- BiSr2Sb2 (Immm, No. 71): MACE-MPA-0 (machine-learned potential) lowest Γ-point phonon frequency excluding acoustic modes (imaginary reported as negative) 53.34 cm-1
- PtMn2Mo (P4/mmm, No. 123), lattice parameters set to CrMn2Pt values: PET-OMat-S (machine-learned potential) lowest Γ-point phonon frequency excluding acoustic modes (imaginary reported as negative) 103.8 cm-1